DFT results

Formula	Symmetry	System	Functional	Calculated smallest direct gap [eV]
Cd2AsI	-	sheet	hybrid DFT (HSE06)	0.965
hexagonal-diamond Ge	P63/mmc	-	hybrid DFT (HSE06)	0.398